DFT results

Compound  Space group  Functional  Result
cubic Sr3Ir4Sn4  #217  r2SCAN  minimum Ir–Sn interatomic distance 2.57 Å; minimum Sr–Sn interatomic distance 3.33 Å
rhombohedral RhPt2Al4  #166  r2SCAN  minimum Pt–Al interatomic distance 2.51 Å; minimum Rh–Al interatomic distance 2.61 Å
tetragonal ZrTa4Ir5  #123  r2SCAN  minimum Ta–Ir interatomic distance 2.74 Å; minimum Zr–Ir interatomic distance 2.90 Å
rhombohedral Rb2Mg(TeO3)2  #166  r2SCAN  minimum Te–O interatomic distance 1.87 Å; minimum Mg–O interatomic distance 2.16 Å; minimum Rb–O interatomic distance 2.86 Å
monoclinic Ca3MgZn3  #12  r2SCAN  nearest-neighbour Zn–Zn distance 2.52 Å; minimum Mg–Zn interatomic distance 2.74 Å; minimum Ca–Zn interatomic distance 3.14 Å
monoclinic HfTiCo2Bi2  #6  r2SCAN  minimum Co–Bi interatomic distance 2.57 Å; minimum Ti–Co interatomic distance 2.58 Å; minimum Hf–Co interatomic distance 2.62 Å
triclinic K6InP3  #1  r2SCAN+rVV10  minimum In–P interatomic distance 2.52 Å; minimum K–P interatomic distance 3.15 Å; nearest-neighbour K–K distance 3.19 Å
monoclinic VSbSe  #12  r2SCAN+rVV10  minimum V–Se interatomic distance 2.43 Å; minimum V–Sb interatomic distance 2.80 Å
LaRhIrAl5  Imm2  r2SCAN  minimum Rh–Al interatomic distance 2.35 Å; minimum Ir–Al interatomic distance 2.38 Å; minimum La–Ir interatomic distance 3.29 Å
orthorhombic Mg5Rh6As  #71  r2SCAN  minimum Rh–As interatomic distance 2.54 Å; minimum Mg–Rh interatomic distance 2.62 Å
hexagonal La3TiSb5  #193  r2SCAN+rVV10  minimum Ti–Sb interatomic distance 2.85 Å; nearest-neighbour Sb–Sb distance 3.14 Å; minimum La–Sb interatomic distance 3.21 Å
tetragonal Fe2Rh9Cu  #123  r2SCAN  minimum Fe–Rh interatomic distance 2.66 Å; minimum Rh–Cu interatomic distance 2.67 Å; nearest-neighbour Rh–Rh distance 2.67 Å
monoclinic TlRhBr6  #12  r2SCAN+rVV10  minimum Rh–Br interatomic distance 2.49 Å; minimum Tl–Br interatomic distance 2.79 Å
orthorhombic TiRh6Al5  #65  r2SCAN  minimum Rh–Al interatomic distance 2.58 Å; minimum Ti–Rh interatomic distance 2.60 Å
triclinic C6H4O2NCl  #2  r2SCAN+rVV10  minimum H–O interatomic distance 1.01 Å; minimum C–H interatomic distance 1.08 Å; minimum C–O interatomic distance 1.23 Å; minimum C–N interatomic distance 1.32 Å; nearest-neighbour C–C distance 1.38 Å; minimum C–Cl interatomic distance 1.74 Å
hexagonal Mg14BiSb  #187  r2SCAN  nearest-neighbour Mg–Mg distance 3.12 Å; minimum Mg–Bi interatomic distance 3.19 Å; minimum Mg–Sb interatomic distance 3.19 Å
tetragonal SrIn2Sn2  #139  r2SCAN  minimum In–Sn interatomic distance 3.05 Å; minimum Sr–Sn interatomic distance 3.66 Å
La2Pt3Sn5  Cmc21  r2SCAN  minimum Pt–Sn interatomic distance 2.68 Å; minimum La–Pt interatomic distance 2.92 Å; minimum La–Sn interatomic distance 3.25 Å
rhombohedral Rb2KCrI6  #148  r2SCAN+U+rVV10  minimum Cr–I interatomic distance 2.76 Å; minimum K–I interatomic distance 3.37 Å; minimum Rb–I interatomic distance 3.65 Å
monoclinic KTl3In2Br6  #12  r2SCAN+rVV10  minimum K–Br interatomic distance 3.24 Å; minimum In–Br interatomic distance 3.27 Å; minimum Tl–Br interatomic distance 3.29 Å
Rb2KInBr6  P21/c  r2SCAN+rVV10  minimum In–Br interatomic distance 2.68 Å; minimum K–Br interatomic distance 3.13 Å; minimum Rb–Br interatomic distance 3.40 Å
Fe3Pd3Pt2  Cmmm  r2SCAN  minimum Fe–Pd interatomic distance 2.62 Å; minimum Fe–Pt interatomic distance 2.68 Å
Ba2RhZn4  I4/mmm  r2SCAN  minimum Rh–Zn interatomic distance 2.37 Å; minimum Ba–Zn interatomic distance 3.44 Å
Mg3RhIr2In3  P-62m  r2SCAN  minimum Rh–In interatomic distance 2.71 Å; minimum Ir–In interatomic distance 2.74 Å; minimum Mg–Ir interatomic distance 2.85 Å
monoclinic Ti2Pd5  #15  r2SCAN  minimum Ti–Pd interatomic distance 2.61 Å
cubic NbFeRuSn  #216  r2SCAN  minimum Fe–Sn interatomic distance 2.73 Å; minimum Nb–Fe interatomic distance 2.73 Å; minimum Nb–Ru interatomic distance 2.73 Å
orthorhombic Y4SnAsS2  #74  r2SCAN  minimum Y–S interatomic distance 2.84 Å; minimum Y–As interatomic distance 2.89 Å; minimum Y–Sn interatomic distance 2.95 Å
rhombohedral Y8CAs4S3  #166  r2SCAN  minimum Y–C interatomic distance 2.65 Å; minimum Y–As interatomic distance 2.82 Å; minimum Y–S interatomic distance 2.82 Å
monoclinic Y2CoZn2  #12  r2SCAN  minimum Co–Zn interatomic distance 2.44 Å; nearest-neighbour Zn–Zn distance 2.63 Å; minimum Y–Co interatomic distance 2.81 Å
Ni4PtZn3  Pmma  r2SCAN  minimum Ni–Zn interatomic distance 2.47 Å; minimum Ni–Pt interatomic distance 2.56 Å
triclinic C20H18N4  #2  r2SCAN+rVV10  minimum C–H interatomic distance 1.08 Å; minimum C–N interatomic distance 1.28 Å; nearest-neighbour C–C distance 1.38 Å
hexagonal Sc3PtGa5  #189  r2SCAN  nearest-neighbour Ga–Ga distance 2.55 Å; minimum Pt–Ga interatomic distance 2.62 Å; minimum Sc–Pt interatomic distance 2.79 Å